First-principles data

Q: What does r2SCAN give for AuScSnS3 [Pnma]?
A: The ion-clamped dielectric constant is 11.3, the ionic contribution to the dielectric constant is 13.8, the optical refractive index is 3.37, the birefringence is 0.192, the reflectivity below the band gap is 0.294 and the electronic polarizability α_e is 24.8 Å³ per formula unit.

Q: What does r2SCAN and r2SCAN+rVV10 give for AuPS4 [P-1]?
A: The ion-clamped dielectric constant is 5.58, the ionic contribution to the dielectric constant is 1.37, the optical refractive index is 2.36, the birefringence is 0.950, the reflectivity below the band gap is 0.164 and the electronic polarizability α_e is 22.1 Å³ per formula unit.

Task: estimate the HSE06 result for Ba2In2O5 [P4/mmm].
Answer: ion-clamped dielectric constant 4.11, optical refractive index 2.03, birefringence 0.111, reflectivity below the band gap 0.115 and electronic polarizability α_e 18.0 Å³ per formula unit

Task: estimate the r2SCAN result for Aurivillius-phase PbBi₂Nb₂O₉ [#36].
Answer: ion-clamped dielectric constant 5.83, ionic contribution to the dielectric constant 78.8, optical refractive index 2.41, birefringence 0.060, reflectivity below the band gap 0.172 and electronic polarizability α_e 29.1 Å³ per formula unit

Task: estimate the HSE06 result for CaGaSbO5 [C2/c].
Answer: ion-clamped dielectric constant 3.34, optical refractive index 1.83, birefringence 0.040, reflectivity below the band gap 0.086 and electronic polarizability α_e 10.7 Å³ per formula unit

Task: estimate the r2SCAN and r2SCAN+rVV10 result for Sn₂Te₅ [#12].
Answer: ion-clamped dielectric constant 21.7, ionic contribution to the dielectric constant 35.0, optical refractive index 4.66, birefringence 1.945, reflectivity below the band gap 0.418 and electronic polarizability α_e 51.1 Å³ per formula unit

Q: What does r2SCAN+U and HSE06 give for Zn₂MnF₆ [#146]?
A: The ion-clamped dielectric constant is 2.20, the ionic contribution to the dielectric constant is 4.09, the optical refractive index is 1.48, the birefringence is 0.011, the reflectivity below the band gap is 0.038 and the electronic polarizability α_e is 7.94 Å³ per formula unit.

Q: What does r2SCAN and HSE06 give for Gd₂O₃ [#167]?
A: The ion-clamped dielectric constant is 3.88, the ionic contribution to the dielectric constant is 12.9, the optical refractive index is 1.97, the birefringence is 0.053, the reflectivity below the band gap is 0.107 and the electronic polarizability α_e is 8.94 Å³ per formula unit.
Measurements on Gd2O3 (Ia-3) find a refractive index of 1.96 (single crystal, median index). Measurements on Gd2O3 (phase not stated) find an electronic permittivity of 4.4 (from n squared).

Task: estimate the HSE06 result for FeSn(BO₃)₂ [#2].
Answer: ion-clamped dielectric constant 3.37, optical refractive index 1.84, birefringence 0.113, reflectivity below the band gap 0.087 and electronic polarizability α_e 10.4 Å³ per formula unit

Task: estimate the HSE06 result for kesterite Ag₂ZnGeS₄ [#82].
Answer: ion-clamped dielectric constant 5.87, optical refractive index 2.42, birefringence 0.051, reflectivity below the band gap 0.173 and electronic polarizability α_e 25.4 Å³ per formula unit

Q: What does r2SCAN and r2SCAN+rVV10 give for WO(SO₄)₂ [#14]?
A: The ion-clamped dielectric constant is 2.81, the ionic contribution to the dielectric constant is 2.15, the optical refractive index is 1.68, the birefringence is 0.088, the reflectivity below the band gap is 0.064 and the electronic polarizability α_e is 14.5 Å³ per formula unit.

Task: estimate the HSE06 result for Ba₃YRhO₆ [#167].
Answer: ion-clamped dielectric constant 4.36, optical refractive index 2.09, birefringence 0.119, reflectivity below the band gap 0.124 and electronic polarizability α_e 22.3 Å³ per formula unit

Q: What does HSE06 give for NaErP₂S₆ [#2]?
A: The ion-clamped dielectric constant is 4.74, the optical refractive index is 2.18, the birefringence is 0.196, the reflectivity below the band gap is 0.137 and the electronic polarizability α_e is 29.7 Å³ per formula unit.

Task: estimate the r2SCAN+U and HSE06 result for Ba₂MnB₆O₁₂ [#148].
Answer: ion-clamped dielectric constant 2.82, ionic contribution to the dielectric constant 4.73, optical refractive index 1.68, birefringence 0.117, reflectivity below the band gap 0.064 and electronic polarizability α_e 22.3 Å³ per formula unit

Q: What does r2SCAN give for Mg5CdS6 [C2/m]?
A: The ion-clamped dielectric constant is 5.28, the ionic contribution to the dielectric constant is 11.4, the optical refractive index is 2.30, the birefringence is 0.005, the reflectivity below the band gap is 0.155 and the electronic polarizability α_e is 30.5 Å³ per formula unit.

Q: What does r2SCAN and HSE06 give for olivine Mn₂GeS₄?
A: The ion-clamped dielectric constant is 6.00, the ionic contribution to the dielectric constant is 6.32, the optical refractive index is 2.45, the birefringence is 0.159, the reflectivity below the band gap is 0.177 and the electronic polarizability α_e is 21.1 Å³ per formula unit.